corundum (Al2O3), Mo_Al, charge +2, spin 1/2, about C1 symmetry, nucleus: O with 3 Al at 1.89 to 2.07 Å and 1 Mo at 2.02 Å, 2.02 Å from the atom with the most spin / r2SCAN on HSE06 geometries / quadrupole coupling eQVzz/h of ¹⁷O: 2.97 MHz / net spin on the atom (in its Voronoi cell): 0.043 electrons
monoclinic ZrO2 (P21/c), Sc on Zr's site next to a vacancy of O, charge 0, spin 1/2, on the O site with 3 Zr at a mean 2.09 Å, about C1 symmetry, nucleus: O with 4 Zr at 2.16 to 2.28 Å, 2.21 Å from the atom with the most spin / r2SCAN on HSE06 geometries / quadrupole coupling eQVzz/h of ¹⁷O: -0.55 MHz / net spin on the atom (in its Voronoi cell): 0.009 electrons
wurtzite ZnO, (Na_Zn + N_O) complex, charge +2, spin 1, about C1 symmetry, nucleus: O with 1 N at 1.25 Å, 1 Zn at 2.11 Å and 1 Na at 2.21 Å, 1.25 Å from the atom with the most spin / r2SCAN on HSE06 geometries / quadrupole coupling eQVzz/h of ¹⁷O: -7.24 MHz / net spin on the atom (in its Voronoi cell): 0.590 electrons
rutile TiO2, Os_Ti, charge +3, spin 1/2, about D2h symmetry, nucleus: O with 3 Ti at 1.93 to 2.00 Å, 3.5 Å from the atom with the most spin, mean of 4 alike / PBEsol on HSE06 geometries (remark: the sign means little, as η is near 1) / quadrupole coupling eQVzz/h of ¹⁷O: 0.85 MHz
beta-Ga2O3 (C2/m), (Li_Ga + F_O) complex, charge +2, spin 3/2, on the Ga site with 4 O at a mean 1.84 Å and the O site with 4 Ga at a mean 2.01 Å, about Cs symmetry, nucleus: O with 1 Li at 1.89 Å and 2 Ga at 1.89 to 2.02 Å, 2.99 Å from the atom with the most spin, mean of 2 alike / r2SCAN on HSE06 geometries (remark: the ground state is unsure) / quadrupole coupling eQVzz/h of ¹⁷O: -10.8 MHz / net spin on the atom (in its Voronoi cell): 0.750 electrons
HfO2 (Pca21), Mg on Hf's site next to Si on Hf's site, charge -3, spin 1/2, about C1 symmetry, nucleus: O with 1 Si at 1.67 Å, 1 Mg at 2.11 Å and 1 Hf at 2.14 Å, 1.67 Å from the atom with the most spin / PBEsol on HSE06 geometries (remark: the electron may be partly the host's own; the sign means little, as η is near 1) / quadrupole coupling eQVzz/h of ¹⁷O: 2.71 MHz
HfZrO4 (Pc), W on Hf's site, polar orthorhombic phase, Hf and Zr in alternate (001) planes, charge -1, spin 3/2, about C1 symmetry, nucleus: O with 2 Zr at 2.01 to 2.14 Å and 1 W at 2.06 Å, 2.06 Å from the atom with the most spin / DD-PBE0 on HSE06 geometries (remark: the sign means little, as η is near 1) / quadrupole coupling eQVzz/h of ¹⁷O: -2.24 MHz
monoclinic ZnGaInO4 (P2/m), (F_i + Li_Zn) complex, Ga and Zn ordered in rows, charge +1, spin 3/2, about C1 symmetry, nucleus: O with 2 Ga at 1.83 to 2.05 Å and 1 Zn at 2.21 Å, with the most spin / r2SCAN on HSE06 geometries / quadrupole coupling eQVzz/h of ¹⁷O: -8.07 MHz / net spin on the atom (in its Voronoi cell): 0.565 electrons
zircon-type HfSiO4, (V_Hf + Si_Hf) complex, charge -1, spin 1/2, about C1 symmetry, nucleus: O with 1 Si at 1.63 Å and 2 Hf at 2.11 to 2.32 Å, 2.78 Å from the atom with the most spin / r2SCAN on HSE06 geometries / quadrupole coupling eQVzz/h of ¹⁷O: 2.73 MHz / net spin on the atom (in its Voronoi cell): 0.033 electrons
cubic MgO (Fm-3m), Ti_Mg, charge 0, spin 1, about C2h symmetry, nucleus: O with 5 Mg at 2.03 to 2.10 Å and 1 Ti at 2.19 Å, 2.19 Å from the atom with the most spin, mean of 2 alike / r2SCAN on HSE06 geometries / quadrupole coupling eQVzz/h of ¹⁷O: -0.20 MHz / net spin on the atom (in its Voronoi cell): 0.059 electrons
tetragonal ZrSiO4 (I41/amd), (V_Zr + F_O) complex, charge 0, spin 1/2, about C1 symmetry, nucleus: O with 1 Si at 1.63 Å and 2 Zr at 2.13 to 2.29 Å, 2.84 Å from the atom with the most spin / HSE06 (remark: this charge is never the stable one; the sign means little, as η is near 1) / quadrupole coupling eQVzz/h of ¹⁷O: 2.95 MHz / field-gradient asymmetry η: 0.90
quartz (SiO2) (P3221), (Sn_Si + Mg_Si) complex, charge -1, spin 1/2, about C1 symmetry, nucleus: O with 1 Si at 1.60 Å and 1 Mg at 1.91 Å, 2.31 Å from the atom with the most spin / r2SCAN on HSE06 geometries (remark: HSE06, which gave the structure, may spread the hole too far) / quadrupole coupling eQVzz/h of ¹⁷O: -5.01 MHz / net spin on the atom (in its Voronoi cell): 0.356 electrons
rutile SnO2 (P42/mnm), Au_Sn, charge 0, spin 1/2, about C2h symmetry, nucleus: O with 1 Au at 2.03 Å and 2 Sn at 2.07 to 2.10 Å, 2.03 Å from the atom with the most spin, mean of 2 alike / r2SCAN on HSE06 geometries / quadrupole coupling eQVzz/h of ¹⁷O: 9.03 MHz / net spin on the atom (in its Voronoi cell): 0.029 electrons
bixbyite In2O3 (Ia-3), C on O's site, charge +3, spin 1/2, about C1 symmetry, nucleus: O with 4 In at 2.16 to 2.24 Å, 3.35 Å from the atom with the most spin / r2SCAN on HSE06 geometries (remark: this charge is never the stable one) / quadrupole coupling eQVzz/h of ¹⁷O: 1.51 MHz / net spin on the atom (in its Voronoi cell): 0.059 electrons